| formula | space group | theory | result |
|---|---|---|---|
| YScRh₂Te₂ | #115 | PET-OMat-S (machine-learned potential) | elastic tensor component C44 53.84 GPa; ν (Hill average) 0.269; longitudinal sound velocity vl (polycrystalline) 4.731 km s⁻¹; polycrystalline transverse sound velocity 2.658 km s⁻¹; θD^el 314.2 K |
| RhPtAl2 | P4/mmm | PET-OMat-S (machine-learned potential) | elastic tensor component C44 87.23 GPa; ν (Hill average) 0.316; longitudinal sound velocity vl (polycrystalline) 5.298 km s⁻¹; polycrystalline transverse sound velocity 2.751 km s⁻¹; θD^el 379.3 K |
| Zr₃MoC₄ | #166 | PET-MAD-S 1.6 (machine-learned potential) | elastic tensor component C44 180.2 GPa; ν (Hill average) 0.223; longitudinal sound velocity vl (polycrystalline) 7.856 km s⁻¹; polycrystalline transverse sound velocity 4.689 km s⁻¹; θD^el 669.7 K |
| VPd₇ | #225 | DFT-r2SCAN | elastic tensor component C44 90.50 GPa; maximum local spin moment 2.162 μB; ν (Hill average) 0.345; longitudinal sound velocity vl (polycrystalline) 4.862 km s⁻¹; polycrystalline transverse sound velocity 2.365 km s⁻¹; θD^el 322.1 K |